DFT-PBEsol gives a CuInP2S6-type monolayer of AgBiP2Se6 in its polar form (the polar form is taken with its dipole pointing up, in an applied vertical field D/ε0, positive upward, atoms held fixed) (remark: not checked against measurements) a calculated band gap under an applied electric field of 2 V/nm of 1.428 eV.